ScTaS2 (space group P-3m1); SevenNet-l3i5 (machine-learned potential); lowest optical phonon at the zone centre (negative if imaginary): 119.6 cm⁻¹
Ag2Cu3Al3 (space group C2/m, #12); PET-OMat-S (machine-learned potential); lowest optical phonon at the zone centre (negative if imaginary): -67.11 cm⁻¹